formula; space group; case; method; nearest-neighbour distance d_NN of Be (neighbour: Se), charge 0 [Å]; Be dopant offset from the lattice site at q = 0 [Å]; nearest-neighbour distance d_NN of Be (neighbour: Se), charge -2 [Å]; Be dopant offset from the lattice site at q = -2 [Å]
cristobalite-like germanium diselenide; I-42d; Be replacing Ge (Be_Ge); DFT-HSE06; 2.11; 0.67; 2.21; 0.00